Computed values

formula; system; method; remark; change in adsorbate binding energy from the clean surface (positive = weakened, negative = strengthened) [eV]
OH adsorbed on a (321) molybdenum surface already carrying 1.8 acetylacetonate groups per square nanometer; 1.67 nm² cell, acac: acetylacetonate; rev-vdW-DF2; "this method missed its lab check on clean surfaces; the layer has a lower arrangement that the search missed; the clean surface's cell may differ in width"; 0.02